DFT results

At the ωB97X-D3(BJ) level, the transition state of the gas-phase oxidative addition CoCp(CO) + HCl → CoHCpCl(CO) (triplet path) shows a Cl-H distance (breaking bond) of 1.82 Å, a Mayer bond order (MBO) of the Cl–H bond being broken of 0.22, a r_Co–Cl (forming bond) of 2.27 Å, a Mayer bond order (MBO) of the Co–Cl bond being formed of 0.79, a r_Co–H (forming bond) of 1.49 Å and a Mayer bond order (MBO) of the Co–H bond being formed of 0.62. According to ωB97X-D3(BJ), the reactant complex (RC) of the oxidative addition NiCl2(g) + HCl(g) → NiHCl3(g) (triplet) has a scissile Cl–H bond distance of 1.29 Å, a bond order (Mayer) of the Cl–H bond broken on going from reactants to products of 0.94, a r_Ni–Cl (bond formed during the reaction) of 2.43 Å, a nickel-chlorine bond order from Mayer analysis for the bond that the reaction forms of 0.38, a r_Ni–H (bond formed during the reaction) of 2.76 Å and a nickel-hydrogen bond order from Mayer analysis for the bond that the reaction forms of 0.00. At the ωB97X-D3(BJ) level, the gas-phase oxidative addition Ir(acac)(CO) + HCl → IrH(acac)Cl(CO) (acac: acetylacetonate) shows a r_Cl–H (broken bond, product geometry) of 2.86 Å, a product Mayer bond order for the broken chlorine–hydrogen bond of 0.02, a product Ir-Cl bond length (bond formed by the reaction) of 2.30 Å, a BO_Mayer(Ir–Cl) of the new bond in the product of 0.88, a product Ir-H bond length (bond formed by the reaction) of 1.53 Å and a BO_Mayer(Ir–H) of the new bond in the product of 0.97. According to ωB97X-D3(BJ), the TS for gas-phase activation of HCl by IrCl3 via oxidative addition to form IrHCl4 (triplet path) has a Cl-H distance (breaking bond) of 1.73 Å, a Mayer bond order (MBO) of the Cl–H bond being broken of 0.33, a r_Ir–Cl (forming bond) of 2.36 Å, a Mayer bond order (MBO) of the Ir–Cl bond being formed of 0.70, a r_Ir–H (forming bond) of 1.62 Å and a Mayer bond order (MBO) of the Ir–H bond being formed of 0.65. According to ωB97X-D3(BJ), the reactant complex of the gas-phase oxidative addition Rh(Me-amd)(CO) + HCl → RhH(Me-amd)Cl(CO) (singlet; Me-amd: N,N'-dimethylacetamidinate) has a scissile Cl–H bond distance of 1.29 Å, a bond order (Mayer) of the Cl–H bond broken on going from reactants to products of 0.94, a r_Rh–Cl (bond formed during the reaction) of 2.41 Å, a rhodium-chlorine bond order from Mayer analysis for the bond that the reaction forms of 0.40, a r_Rh–H (bond formed during the reaction) of 2.92 Å and a rhodium-hydrogen bond order from Mayer analysis for the bond that the reaction forms of 0.00. At the ωB97X-D3(BJ) level, the reactant complex of the gas-phase oxidative addition Ru(Me-amd)2(CO) + HCl → RuH(Me-amd)2Cl(CO) (singlet; Me-amd: N,N'-dimethylacetamidinate) shows a scissile Cl–H bond distance of 1.28 Å, a bond order (Mayer) of the Cl–H bond broken on going from reactants to products of 0.95, a r_Ru–Cl (bond formed during the reaction) of 2.49 Å, a ruthenium-chlorine bond order from Mayer analysis for the bond that the reaction forms of 0.42, a r_Ru–H (bond formed during the reaction) of 3.08 Å and a ruthenium-hydrogen bond order from Mayer analysis for the bond that the reaction forms of 0.00. According to ωB97X-D3(BJ), an intermediate of the gas-phase oxidative addition Ru(dmbd)(CO)2 + HCl → RuH(dmbd)Cl(CO)2 (singlet, with both the old and the new bonds; dmbd: 2,3-dimethylbutadiene) has a scissile Cl–H bond distance of 1.35 Å, a bond order (Mayer) of the Cl–H bond broken on going from reactants to products of 0.77, a r_Ru–Cl (bond formed during the reaction) of 2.67 Å, a ruthenium-chlorine bond order from Mayer analysis for the bond that the reaction forms of 0.35, a r_Ru–H (bond formed during the reaction) of 1.98 Å and a ruthenium-hydrogen bond order from Mayer analysis for the bond that the reaction forms of 0.17. According to ωB97X-D3(BJ), the reactant complex of the gas-phase oxidative addition Ir(MeCp) + HCl → IrH(MeCp)Cl (triplet) has a scissile Cl–H bond distance of 1.29 Å, a bond order (Mayer) of the Cl–H bond broken on going from reactants to products of 0.94, a r_Ir–Cl (bond formed during the reaction) of 2.36 Å, an iridium-chlorine bond order from Mayer analysis for the bond that the reaction forms of 0.50, a r_Ir–H (bond formed during the reaction) of 3.00 Å and an iridium-hydrogen bond order from Mayer analysis for the bond that the reaction forms of 0.00. At the ωB97X-D3(BJ) level, the reactant complex of the gas-phase oxidative addition Pt(CH3)2(CO) + HCl → PtH(CH3)2Cl(CO) (singlet) shows a scissile Cl–H bond distance of 1.29 Å, a bond order (Mayer) of the Cl–H bond broken on going from reactants to products of 0.94, a r_Pt–Cl (bond formed during the reaction) of 2.53 Å, a platinum-chlorine bond order from Mayer analysis for the bond that the reaction forms of 0.28, a r_Pt–H (bond formed during the reaction) of 2.94 Å and a platinum-hydrogen bond order from Mayer analysis for the bond that the reaction forms of 0.00. At the ωB97X-D3(BJ) level, the reactant complex (RC) of the oxidative addition Co(CO)2(NO)(g) + HCl(g) → CoHCl(CO)2(NO)(g) (singlet) (remark: spin-contaminated) shows a scissile Cl–H bond distance of 1.29 Å, a bond order (Mayer) of the Cl–H bond broken on going from reactants to products of 0.95, a r_Co–Cl (bond formed during the reaction) of 2.61 Å, a cobalt-chlorine bond order from Mayer analysis for the bond that the reaction forms of 0.24, a r_Co–H (bond formed during the reaction) of 2.76 Å and a cobalt-hydrogen bond order from Mayer analysis for the bond that the reaction forms of 0.00. At the ωB97X-D3(BJ) level, the TS for gas-phase activation of HCl by Ni(PF3)3 via oxidative addition to form NiHCl(PF3)3 (singlet path) shows a Cl-H distance (breaking bond) of 1.82 Å, a Mayer bond order (MBO) of the Cl–H bond being broken of 0.24, a r_Ni–Cl (forming bond) of 2.24 Å, a Mayer bond order (MBO) of the Ni–Cl bond being formed of 0.72, a r_Ni–H (forming bond) of 1.46 Å and a Mayer bond order (MBO) of the Ni–H bond being formed of 0.58. According to ωB97X-D3(BJ), the TS for gas-phase activation of HCl by RhH(CO)3 via oxidative addition to form RhH2Cl(CO)3 (singlet path) has a Cl-H distance (breaking bond) of 1.62 Å, a Mayer bond order (MBO) of the Cl–H bond being broken of 0.42, a r_Rh–Cl (forming bond) of 2.47 Å, a Mayer bond order (MBO) of the Rh–Cl bond being formed of 0.58, a r_Rh–H (forming bond) of 1.65 Å and a Mayer bond order (MBO) of the Rh–H bond being formed of 0.49. At the ωB97X-D3(BJ) level, the reactant complex (RC) of the oxidative addition CuI(g) + HCl(g) → CuHClI(g) (singlet) shows a scissile Cl–H bond distance of 1.29 Å, a bond order (Mayer) of the Cl–H bond broken on going from reactants to products of 0.95, a r_Cu–Cl (bond formed during the reaction) of 2.26 Å, a copper-chlorine bond order from Mayer analysis for the bond that the reaction forms of 0.45, a r_Cu–H (bond formed during the reaction) of 2.76 Å and a copper-hydrogen bond order from Mayer analysis for the bond that the reaction forms of 0.00. According to ωB97X-D3(BJ), the transition state of the gas-phase oxidative addition Rh(C2H4)2(acac) + HCl → RhH(C2H4)2(acac)Cl (singlet path; acac: acetylacetonate) has a Cl-H distance (breaking bond) of 1.67 Å, a Mayer bond order (MBO) of the Cl–H bond being broken of 0.39, a r_Rh–Cl (forming bond) of 2.47 Å, a Mayer bond order (MBO) of the Rh–Cl bond being formed of 0.58, a r_Rh–H (forming bond) of 1.59 Å and a Mayer bond order (MBO) of the Rh–H bond being formed of 0.54. At the ωB97X-D3(BJ) level, the homogeneous gas reaction in which IrCl3 oxidatively adds HCl to afford IrHCl4 shows a r_Cl–H (broken bond, product geometry) of 2.75 Å, a product Mayer bond order for the broken chlorine–hydrogen bond of 0.03, a product Ir-Cl bond length (bond formed by the reaction) of 2.27 Å, a BO_Mayer(Ir–Cl) of the new bond in the product of 0.92, a product Ir-H bond length (bond formed by the reaction) of 1.53 Å and a BO_Mayer(Ir–H) of the new bond in the product of 0.92. At the ωB97X-D3(BJ) level, the gas-phase oxidative insertion of Rh(Me-amd)(CO) into HCl to form RhH(Me-amd)Cl(CO) (Me-amd: N,N'-dimethylacetamidinate) shows a r_Cl–H (broken bond, product geometry) of 2.94 Å, a product Mayer bond order for the broken chlorine–hydrogen bond of 0.00, a product Rh-Cl bond length (bond formed by the reaction) of 2.30 Å, a BO_Mayer(Rh–Cl) of the new bond in the product of 0.85, a product Rh-H bond length (bond formed by the reaction) of 1.49 Å and a BO_Mayer(Rh–H) of the new bond in the product of 0.95. According to ωB97X-D3(BJ), the gas-phase oxidative addition Rh(EtCp) + HCl → RhH(EtCp)Cl has a r_Cl–H (broken bond, product geometry) of 2.67 Å, a product Mayer bond order for the broken chlorine–hydrogen bond of 0.03, a product Rh-Cl bond length (bond formed by the reaction) of 2.26 Å, a BO_Mayer(Rh–Cl) of the new bond in the product of 0.85, a product Rh-H bond length (bond formed by the reaction) of 1.55 Å and a BO_Mayer(Rh–H) of the new bond in the product of 0.91. According to ωB97X-D3(BJ), the reactant complex (RC) of the oxidative addition RhCl(CO)(g) + HCl(g) → RhHCl2(CO)(g) (triplet) has a scissile Cl–H bond distance of 1.31 Å, a bond order (Mayer) of the Cl–H bond broken on going from reactants to products of 0.87, a r_Rh–Cl (bond formed during the reaction) of 2.76 Å, a rhodium-chlorine bond order from Mayer analysis for the bond that the reaction forms of 0.29, a r_Rh–H (bond formed during the reaction) of 2.64 Å and a rhodium-hydrogen bond order from Mayer analysis for the bond that the reaction forms of 0.00. At the ωB97X-D3(BJ) level, the transition state of the gas-phase oxidative addition Pt(CH3)2(cod) + HCl → PtH(CH3)2(cod)Cl (singlet path; cod: 1,5-cyclooctadiene) shows a Cl-H distance (breaking bond) of 1.62 Å, a Mayer bond order (MBO) of the Cl–H bond being broken of 0.45, a r_Pt–Cl (forming bond) of 2.69 Å, a Mayer bond order (MBO) of the Pt–Cl bond being formed of 0.34, a r_Pt–H (forming bond) of 1.64 Å and a Mayer bond order (MBO) of the Pt–H bond being formed of 0.50. According to ωB97X-D3(BJ), the homogeneous gas reaction in which MoI4 oxidatively adds HCl to afford MoHClI4 has a r_Cl–H (broken bond, product geometry) of 3.61 Å, a product Mayer bond order for the broken chlorine–hydrogen bond of 0.02, a product Mo-Cl bond length (bond formed by the reaction) of 2.26 Å, a BO_Mayer(Mo–Cl) of the new bond in the product of 1.13, a product Mo-H bond length (bond formed by the reaction) of 1.63 Å and a BO_Mayer(Mo–H) of the new bond in the product of 0.76. According to ωB97X-D3(BJ), the TS for gas-phase activation of HCl by Mo(CO)5 via oxidative addition to form MoHCl(CO)5 (singlet path) has a Cl-H distance (breaking bond) of 1.74 Å, a Mayer bond order (MBO) of the Cl–H bond being broken of 0.31, a r_Mo–Cl (forming bond) of 2.54 Å, a Mayer bond order (MBO) of the Mo–Cl bond being formed of 0.68, a r_Mo–H (forming bond) of 1.74 Å and a Mayer bond order (MBO) of the Mo–H bond being formed of 0.49. According to ωB97X-D3(BJ), the homogeneous gas reaction in which CuCl oxidatively adds HCl to afford CuHCl2 (remark: a species has a lower, rearranged form; a species is a high-lying triplet, not what would really form) has a r_Cl–H (broken bond, product geometry) of 3.12 Å, a product Mayer bond order for the broken chlorine–hydrogen bond of 0.05, a product Cu-Cl bond length (bond formed by the reaction) of 2.07 Å, a BO_Mayer(Cu–Cl) of the new bond in the product of 1.03, a product Cu-H bond length (bond formed by the reaction) of 1.65 Å and a BO_Mayer(Cu–H) of the new bond in the product of 0.55.